An In atom (bonded to 5 O; 3.97 Å from the defect) at an O vacancy holding two H (charge +2; as one H on metal and a hydroxyl; the missing O was bonded to 3 In; nearest metals In at 2.0 Å, In at 2.3 Å, In at 2.6 Å, In at 2.9 Å and In at 3.3 Å) in non-crystalline In–Ga–Zn oxide with [In]:[Ga]:[Zn] = 5:1:6 was studied in HSE06 on r2SCAN geometries (remark: such values missed their lab check, which had only other elements; a learned potential made the glass), where its C_Q(¹¹⁵In) equals 169 MHz. An In atom (bonded to 5 O and 1 H; to 6 O without the defect; 2.06 Å from the defect) at an O vacancy holding one H (charge +1; as H on metal; the missing O was bonded to 3 In and 1 Ga; nearest metals Ga at 1.7 Å, In at 2.3 Å, In at 2.6 Å, In at 2.7 Å and In at 3.3 Å) in non-crystalline In–Ga–Zn oxide with [In]:[Ga]:[Zn] = 3:1:1 was studied in HSE06 on r2SCAN geometries (remark: such values missed their lab check, which had only other elements; a learned potential made the glass), where its C_Q(¹¹⁵In) equals -150 MHz. Within DFT-r2SCAN, an In atom (bonded to 5 O; 3.95 Å from the defect) at interstitial H (charge -1; as a hydroxyl; nearest metals Zn at 2.5 Å, Zn at 2.6 Å, Zn at 2.7 Å, In at 2.8 Å and Zn at 3.0 Å) in indium zinc oxide (amorphous, 1 In per 1 Zn) (remark: such values missed their lab check, which had only other elements; a learned potential made the glass; it may ionize in a larger cell; metals trap two of the electrons, and in HSE06 such forms are almost never as stable as charge +1; includes a lasting rearrangement of the glass) is found to have a C_Q(¹¹⁵In) of -201 MHz and an asymmetry η_Q of the quadrupole coupling tensor of 0.68. Within DFT-r2SCAN, an In atom (bonded to 6 O; 2.70 Å from the defect) at an O vacancy holding two H (charge +2; as one H on metal and a hydroxyl; the missing O was bonded to 1 In, 1 Ga and 2 Zn; nearest metals Ga at 1.8 Å, Zn at 2.1 Å, In at 2.3 Å, Zn at 2.5 Å and Zn at 3.3 Å) in amorphous InGaZnO4 (cooled at 270 K/ps) (remark: such values missed their lab check, which had only other elements; a learned potential made the glass) is found to have a C_Q(¹¹⁵In) of 248 MHz and an asymmetry η_Q of the quadrupole coupling tensor of 0.35. An In atom (bonded to 5 O; 2.74 Å from the defect) at interstitial H (charge -1; as a hydroxyl; nearest metals Zn at 2.4 Å, Zn at 2.6 Å, Zn at 2.6 Å, Ga at 2.7 Å and In at 2.7 Å) in amorphous In-Ga-Zn oxide (In:Ga:Zn = 1:1:4) was studied in DFT-r2SCAN (remark: such values missed their lab check, which had only other elements; a learned potential made the glass; the structure isn't a minimum in HSE06; it may ionize in a larger cell; metals trap two of the electrons, and in HSE06 such forms are almost never as stable as charge +1), where its C_Q(¹¹⁵In) equals -143 MHz and its asymmetry η_Q of the quadrupole coupling tensor equals 0.53. An In atom (bonded to 5 O; 3.29 Å from the defect) at an O vacancy holding two H (charge +2; as one H on metal and a hydroxyl; the missing O was bonded to 3 In and 1 Zn; nearest metals In at 1.9 Å, In at 2.3 Å, Zn at 2.6 Å, In at 2.8 Å and In at 3.4 Å) in amorphous In-Ga-Zn oxide (In:Ga:Zn = 10:1:1) was studied in DFT-r2SCAN (remark: such values missed their lab check, which had only other elements; a learned potential made the glass), where its C_Q(¹¹⁵In) equals 339 MHz and its asymmetry η_Q of the quadrupole coupling tensor equals 0.39. An In atom (bonded to 6 O; to 5 O without the defect; 3.54 Å from the defect) at an O vacancy holding one H (charge +1; as H on metal; the missing O was bonded to 2 In, 1 Ga and 1 Zn; nearest metals Ga at 1.8 Å, In at 2.1 Å, Zn at 2.5 Å, In at 2.5 Å and In at 3.6 Å) in amorphous In-Ga-Zn oxide (In:Ga:Zn = 2:3:1) was studied in LAK on r2SCAN geometries (remark: such values missed their lab check, which had only other elements; a learned potential made the glass), where its C_Q(¹¹⁵In) equals 362 MHz. Within DFT-r2SCAN, an In atom (bonded to 6 O at 2.08 to 2.37 Å) in amorphous In-Zn oxide (In:Zn = 1:2) (defect-free, quenched sample 2) (remark: such values missed their lab check, which had only other elements; a learned potential made the glass) is found to have a C_Q(¹¹⁵In) of 255 MHz and an asymmetry η_Q of the quadrupole coupling tensor of 0.80. Within HSE06 on r2SCAN geometries, an In atom (bonded to 6 O at 2.09 to 2.40 Å) in amorphous In-Ga-Zn oxide (In:Ga:Zn = 4:2:3) (defect-free, quenched sample 5) (remark: such values missed their lab check, which had only other elements; a learned potential made the glass) is found to have a C_Q(¹¹⁵In) of 207 MHz. Within DFT-r2SCAN, an In atom (neighbours O at 2.13, 2.19, 2.20 and 2.30 Å; H at 1.77 Å; nearest metal Ga at 2.92 Å; 1.77 Å from the defect) at an O vacancy holding one H (charge -1; as H on metal; the missing O was bonded to 2 In and 1 Zn; nearest metals In at 2.0 Å, Zn at 2.3 Å, In at 2.5 Å, Ga at 2.8 Å and Ga at 3.4 Å) in non-crystalline In–Ga–Zn oxide with [In]:[Ga]:[Zn] = 3:2:1 (remark: such values missed their lab check, which had only other elements; a learned potential made the glass; it may ionize in a larger cell; metals trap two of the electrons, and in HSE06 such forms are almost never as stable as charge +1) is found to have a C_Q(¹¹⁵In) of -317 MHz and an asymmetry η_Q of the quadrupole coupling tensor of 0.15. Within DFT-r2SCAN, an In atom (bonded to 5 O; to 4 O without the defect; 3.46 Å from the defect) at interstitial H (charge -1; as H on metal; nearest metals In at 1.9 Å, In at 2.0 Å, In at 2.4 Å, Ga at 2.7 Å and Ga at 3.2 Å) in indium gallium oxide (amorphous, 2 In per 1 Ga) (remark: such values missed their lab check, which had only other elements; a learned potential made the glass; usually not the lowest form at this charge) is found to have a C_Q(¹¹⁵In) of -257 MHz and an asymmetry η_Q of the quadrupole coupling tensor of 0.31. Within DFT-r2SCAN, an In atom (bonded to 6 O; 3.05 Å from the defect) at interstitial H (charge -1; as a hydroxyl; nearest metals In at 2.4 Å, In at 2.5 Å, Ga at 2.8 Å, In at 2.9 Å and In at 3.0 Å) in indium gallium oxide (amorphous, 1 In per 1 Ga) (remark: such values missed their lab check, which had only other elements; a learned potential made the glass; it may ionize in a larger cell; metals trap two of the electrons, and in HSE06 such forms are almost never as stable as charge +1; includes a lasting rearrangement of the glass) is found to have a C_Q(¹¹⁵In) of -172 MHz and an asymmetry η_Q of the quadrupole coupling tensor of 0.73.